Calculated properties

(0001)-oriented alpha-quartz germanium oxide surface in P3₂21, 9.6 Å thick film / r²SCAN+rVV10 / electron affinity: 4.90 eV
In2Ga3Sb5 in Imm2, (100) surface, 4.4 Å film / WC / electron affinity: 3.67 eV
(112̄0)-oriented CuPt-ordered Ga₀.₅Al₀.₅As surface, 14.0 Å thick film / PW91 / electron affinity: 4.22 eV
(101̄0)-oriented tin carbide surface in P6₃mc, hydrogen-terminated film, 6.2 Å thick / DFT-PBEsol / electron affinity: 2.50 eV
Ge1 Sb2 Se4 in R3m, ultrathin sheet, layer count 1 / rev-vdW-DF2 (remark: doubtful) / electron affinity: 4.97 eV
(110)-oriented magnesium plumbide surface in Fm3̄m, 19.6 Å thick film / DFT-PBE / electron affinity: 3.64 eV
tin lead sulfide (Sn₂PbS₃) in P3̄m1, (101̄0) facet, 14.5 Å thick film / DFT-PBEsol / electron affinity: 4.06 eV
vacancy-ordered double perovskite cesium hexachloroplumbate(IV), (110) facet, 11.5 Å thick film / DFT-PBE / electron affinity: 5.77 eV